First-principles data

According to HSE, a complex of Ge-site Ga and Ge-site Si in argutite (GeO2) (charge 0, spin 1/2, about Cs symmetry, nucleus: Ge with 6 O at 1.83 to 2.05 Å, 2.05 Å from the atom with the most spin) has a C_Q(⁷³Ge) of -25.7 MHz, a η of 0.72, a spin-up minus spin-down electron count in the atom's Voronoi cell of -0.007 electrons, an integrated s spin density inside the atomic PAW sphere of -0.002 electrons, an atomic p spin population ρ_p (PAW sphere) of -0.005 electrons and a d-orbital spin population in the atom's PAW sphere of -0.002 electrons.